DFT results

Q: What does PBE+D4 give for a neutral vacancy on the gallium sublattice (site 2 of 3) in ordered In0.25Ga0.75S [P3m1] (32-atom cell) (remark: doubtful: the moment doesn't fit the electron count, so bands are partly filled on this k-mesh)?
A: The calculated widest gap near the Fermi level is 0.585 eV and the calculated gap between filled and empty levels is 0.000 eV.

Q: What does DFT-PBEsol give for In3AsSb2 [P-3m1]?
A: The density of states within about 0.2 eV of the Fermi level is 0.548 states/eV per atom.